Calculated properties

Y2NbBe4S in P3m1
functional: r²SCAN
volume: 16.8 Å³/atom

half-Heusler ScNiSb in F-43m
functional: HSE06
calculated least direct gap: 1.55 eV

V7O12 in P-1
functional: r2SCAN+U
volume: 10.1 Å³/atom

LiBaBi in No. 194, pair: Ba Li
functional: a learned potential
cost of the cheapest exchange of two atoms by a learned potential, in cells that it relaxed and DFT didn't: 2.60 eV